Task: estimate the HSE06 result for substitutional mercury on the aluminum site (Hg_Al) (site 4 of 6) in trigonal Al6P3AsSb2 in #156 (site fraction 1/18).
Answer: theoretical maximum bandgap in the neighbourhood of the Fermi energy 0.251 eV and theoretical ε(lowest unoccupied) − ε(highest occupied) 0.000 eV

Q: What does HSE06 give for the (100) surface of Pd3In2Sb in Cmcm (12.2 Å film)?
A: The DOS within ~0.2 eV of EF is 0.409 states/eV per atom.

Task: estimate the HSE12s result for the (100) surface of Na2CrO4 in I-42m (8.3 Å film).
Answer: ionization energy 8.22 eV

Q: What does PBEsol give for substitutional lead on the aluminum site (Pb_Al) in tetragonal Ca2Pd4AlGe3 in #115 (site fraction 1/4)?
A: The substitutional energy is 1.24 eV.